Calculated properties

Crystal  Space group  Theory  Volume [A^3/atom]
BeZnS2  Pmc21  PET-OMAD-S+D3(BJ) (machine-learned potential)  16.1